At the B2GP-PLYP-D3(BJ)//ωB97X-D3(BJ) level, the gas-phase dissociation AsMe2(NEtMe) → AsMe(NEtMe) + CH3 (remark: not checked against measurements) shows a bond dissociation energy at 0 K of 2.52 eV.

According to a collision-limit estimate on r²SCAN-D4//PBE0-D3(BJ), the gas-phase reaction Cu(nacnac)(PH3) → Cu(nacnac) + PH3 (nacnac: N,N'-dimethyl-2,4-pentanediiminato) (remark: not checked against measurements) has a log10 of an upper bound on the high-pressure rate constant in s⁻¹ (200 °C) of 3.1, a log10 of an upper bound on the high-pressure rate constant in s⁻¹ (300 °C) of 5.6 and a log10 of an upper bound on the high-pressure rate constant in s⁻¹ (400 °C) of 7.4.

At the RPBE level, an As dangling bond (backed by two Ga and one As) near the interface of Al2O3 on As-terminated GaAs(001) (1.6 Å into the GaAs from interface 2, the lower As-terminated (001) face of GaAs against Al2O3, total charge 0, reaction: As• + NH3 → As-NH2 + H) (remark: one path at one site in one model; the released atom ends up bonded, not free; an end point may not be fully relaxed; the bonds that change differ from those named; the path dips below its start; the reactants have a lower arrangement; not checked against measurements) shows a reaction energy (final less initial state) of -0.60 eV.

According to DD-r²SCAN, substitutional vanadium in Ge (in its lowest form at each charge) has an isotropic principal value of the elastic dipole (positive if it expands the crystal) (charge -1, Fermi level at the valence band top) of 2.3 eV.